HSE12 predicts that IrRhPt10 intermetallic (space group C2/m) ((001)-plane biaxial strain: +3%) (remark: doubtful) has an energy difference ΔE with respect to the unstrained lattice of 14.28 meV per atom.

DFT-LDA gives HgInI (mercury indium iodide) (space group F-43m) a harmonic average of the effective mass of holes over crystal directions of 0.164 m0.

N12 gives Sc6RuP2 (scandium ruthenium phosphide) (space group P-62m) a volume of 18.1 Å^3/atom.

DFT (PBEsol) gives BaRh2O6 (barium rhodium oxide) (space group P-31m) a density of states N(E) averaged over approximately EF ± 0.2 eV of 0.685 states/eV per atom, a modulus of rigidity (Hill average) of 33.48 GPa, a polycrystalline Young's modulus (Hill) of 89.69 GPa, an elastic constant C11 of 198.7 GPa, an elastic constant C12 of 122.0 GPa and an elastic constant C13 of 51.61 GPa.